{"formula": "cubic BN", "case": "Mn substituting for B, charge 0, spin 2, about D2d symmetry, nucleus: B with 4 N at 1.54 to 1.58 Å, 2.6 Å from the atom with the most spin, mean of 8 alike", "xc": "DFT-HSE06", "remark": "the ground state is unsure; in a test radical the isotropic part was over 25% off the all-electron value", "isotropic component of the boron-11 hyperfine interaction [MHz]": 3.49, "¹¹B anisotropic hyperfine constant b (A∥ = a + 2b) [MHz]": 1.37}